First-principles data

We ran r2SCAN+rVV10 on Ce-doped antipolar orthorhombic Pbca HfO₂ with 6.25% of the cation sites occupied by Ce (no applied stress, one SQS realization with cell contents Hf₃₀Ce₂O₆₄) (remark: not checked against measurements) and found that its relative energy with respect to the ferroelectric Pca2_1 phase is -14.9 meV per formula unit. When antipolar Pbca Hf₀.₅Zr₀.₅O₂ co-doped with 3.12% Al and 3.12% Ga on the cation sublattice and charge-compensated by 1.56% vacancies on the O sublattice (no applied stress, one SQS realization with cell contents Hf₁₅Zr₁₅AlGaO₆₃) is calculated with PBEsol (remark: not checked against measurements), the relative energy with respect to the ferroelectric Pca2_1 phase is -3.3 meV per formula unit. When non-polar orthorhombic (Pbcn) HfO2 with Ce on 12.5% of the cation sites, with the dopants filling adjacent cation planes in turn, normal to the polar phase's a axis (stress-free, Hf28Ce4O64 cell) is calculated with r2SCAN (remark: not checked against measurements), the relative energy with respect to the ferroelectric Pca2_1 phase is 32.0 meV per formula unit. When tetragonal (P42/nmc) ZrO2 with Gd on 12.5% of the cation sites and compensating vacancies on 3.12% of the O sites (stress-free, one quasi-random Zr28Gd4O62 cell) is calculated with LDA (remark: the same calculation in r2SCAN+rVV10 missed its lab check; a more distorted form of the stress-free polar phase is lower), the relative energy with respect to the ferroelectric Pca2_1 phase is -73.1 meV per formula unit. We ran LDA on Ce-doped antipolar orthorhombic Pbca ZrO₂ with 6.25% of the cation sites occupied by Ce (no applied stress, one SQS realization with cell contents Zr₃₀Ce₂O₆₄) (remark: not checked against measurements) and found that its relative energy with respect to the ferroelectric Pca2_1 phase is -9.1 meV per formula unit. We ran PBEsol on vacancy-compensated Sc-doped ZrO₂ in the antipolar Pbca structure, 12.5% Sc on cation sites, 3.12% V_O on O sites (no applied stress, one SQS realization with cell contents Zr₂₈Sc₄O₆₂) (remark: not checked against measurements; the polar phase is strongly distorted) and found that its relative energy with respect to the ferroelectric Pca2_1 phase is 0.6 meV per formula unit. We ran LDA on Pbca Hf₀.₅Zr₀.₅O₂ doped with 6.25% Y on the cation sublattice, with 1.56% charge-compensating plus 3.12% uncompensated vacancies on the O sublattice (no applied stress, one SQS realization with cell contents Hf₁₅Zr₁₅Y₂O₆₁) (remark: not checked against measurements) and found that its relative energy with respect to the ferroelectric Pca2_1 phase is -12.5 meV per formula unit. When t-phase Hf₀.₅Zr₀.₅O₂ (P42/nmc) with 9.38% Pb (cation-site basis) and 4.69% compensating O vacancies (O-site basis) (no applied stress, one SQS realization with cell contents Zr₁₅Hf₁₄Pb₃O₆₁) is calculated with HSE06 on r2SCAN+rVV10 geometries (remark: the same calculation in r2SCAN+rVV10 missed its lab check; the tetragonal cell is distorted, and is tetragonal only on average), the relative energy with respect to the ferroelectric Pca2_1 phase is -20.7 meV per formula unit. We ran LDA on strontium-doped monoclinic ZrO₂ (P21/c) with a dopant cation fraction of 6.25%, compensating oxygen vacancies at a site fraction of 3.12% and the dopants filling neighboring cation planes one by one along the polar phase's c direction (Zr₃₀Sr₂O₆₂ supercell, zero stress) (remark: not checked against measurements) and found that its relative energy with respect to the ferroelectric Pca2_1 phase is -28.6 meV per formula unit. When tetragonal (P42/nmc) ZrO2 with La on 3.12% of the cation sites, Y on 3.12% of the cation sites and compensating vacancies on 1.56% of the O sites (stress-free, one quasi-random Zr30LaYO63 cell) is calculated with r2SCAN+rVV10 (remark: this method missed its lab check), the relative energy with respect to the ferroelectric Pca2_1 phase is 2.9 meV per formula unit. We ran PBEsol on charge-compensated Bi-doped HfO₂, space group Pbcn (No. 60), 12.5% cation-site doping, 3.12% of O sites vacant (no applied stress, one SQS realization with cell contents Hf₂₈Bi₄O₆₂) (remark: not checked against measurements) and found that its relative energy with respect to the ferroelectric Pca2_1 phase is 34.8 meV per formula unit. We ran r2SCAN+rVV10 on Pbcn-phase HfO₂ with In and Ta substituting 3.12% and 3.12% of the cations, respectively (no applied stress, one SQS realization with cell contents Hf₃₀InTaO₆₄) (remark: not checked against measurements) and found that its relative energy with respect to the ferroelectric Pca2_1 phase is 55.4 meV per formula unit. We ran HSE06 on r2SCAN+rVV10 geometries on monoclinic (P21/c) HfO2 with Zr on 25% of the cation sites, with the dopants filling adjacent cation planes in turn, normal to the polar phase's a axis (stress-free, Hf24Zr8O64 cell) (remark: not checked against measurements) and found that its relative energy with respect to the ferroelectric Pca2_1 phase is -67.4 meV per formula unit. When monoclinic (P21/c) Hf0.5Zr0.5O2 with Zn on 6.25% of the cation sites and compensating vacancies on 3.12% of the O sites (stress-free, one quasi-random Hf15Zr15Zn2O62 cell) is calculated with r2SCAN+rVV10 (remark: not checked against measurements), the relative energy with respect to the ferroelectric Pca2_1 phase is -35.1 meV per formula unit. When t-phase ZrO₂ (P42/nmc) with 6.25% In (cation-site basis) and 1.56% compensating O vacancies (O-site basis) (no applied stress, one SQS realization with cell contents Zr₃₀In₂O₆₃) is calculated with r2SCAN (remark: the same calculation in r2SCAN+rVV10 missed its lab check), the relative energy with respect to the ferroelectric Pca2_1 phase is 17.6 meV per formula unit. When antipolar orthorhombic (Pbca) HfO2 with Sn on 6.25% of the cation sites (stress-free, one quasi-random Hf30Sn2O64 cell) is calculated with LDA (remark: not checked against measurements), the relative energy with respect to the ferroelectric Pca2_1 phase is -17.8 meV per formula unit. We ran PBEsol on vacancy-compensated Sb-doped ZrO₂ in the antipolar Pbca structure, 18.8% Sb on cation sites, 4.69% V_O on O sites (no applied stress, one SQS realization with cell contents Zr₂₆Sb₆O₆₁) (remark: not checked against measurements; a more distorted form of the stress-free antipolar phase is lower) and found that its relative energy with respect to the ferroelectric Pca2_1 phase is 18.8 meV per formula unit. We ran HSE06 on r2SCAN+rVV10 geometries on t-phase HfO₂ (P42/nmc) with 3.12% Ca (cation-site basis) and 1.56% compensating O vacancies (O-site basis) (no applied stress, one SQS realization with cell contents Hf₃₁CaO₆₃) (remark: the same calculation in r2SCAN+rVV10 missed its lab check) and found that its relative energy with respect to the ferroelectric Pca2_1 phase is 54.1 meV per formula unit. When antipolar orthorhombic Pbca Hf₀.₅Zr₀.₅O₂ (no applied stress, one SQS realization with cell contents Hf₁₆Zr₁₆O₆₄) is calculated with PBEsol (remark: not checked against measurements), the relative energy with respect to the ferroelectric Pca2_1 phase is -14.0 meV per formula unit. We ran HSE06 on r2SCAN+rVV10 geometries on non-polar orthorhombic (Pbcn) Hf0.5Zr0.5O2 with Sc on 6.25% of the cation sites, compensating vacancies on 1.56% of the O sites and uncompensated vacancies on 1.56% of the O sites (stress-free, one quasi-random Hf15Zr15Sc2O62 cell) (remark: not checked against measurements; an electronic state is unsure) and found that its relative energy with respect to the ferroelectric Pca2_1 phase is 56.0 meV per formula unit. When non-polar orthorhombic (Pbcn) HfO2 with Cd on 3.12% of the cation sites and compensating vacancies on 1.56% of the O sites (stress-free, one quasi-random Hf31CdO63 cell) is calculated with r2SCAN+rVV10 (remark: not checked against measurements), the relative energy with respect to the ferroelectric Pca2_1 phase is 85.4 meV per formula unit. We ran HSE06 on r2SCAN+rVV10 geometries on Mo-doped m-ZrO₂ (space group P21/c), 6.25% Mo and 3.12% charge-compensating vacancies on the cation sites (no applied stress, one SQS realization with cell contents Zr₂₉Mo₂O₆₄) (remark: not checked against measurements) and found that its relative energy with respect to the ferroelectric Pca2_1 phase is -58.6 meV per formula unit. When monoclinic ZrO₂ of space group P21/c doped with La (6.25% of cation sites) and Ge (3.12% of cation sites), compensated by vacancies on 1.56% of O sites (no applied stress, one SQS realization with cell contents Zr₂₉La₂GeO₆₃) is calculated with r2SCAN (remark: not checked against measurements), the relative energy with respect to the ferroelectric Pca2_1 phase is -29.9 meV per formula unit. When HfO₂ (Pbcn, SG 60) with zirconium at 75% of cation sites (no applied stress, one SQS realization with cell contents Zr₂₄Hf₈O₆₄) is calculated with HSE06 on r2SCAN+rVV10 geometries (remark: not checked against measurements), the relative energy with respect to the ferroelectric Pca2_1 phase is 31.8 meV per formula unit.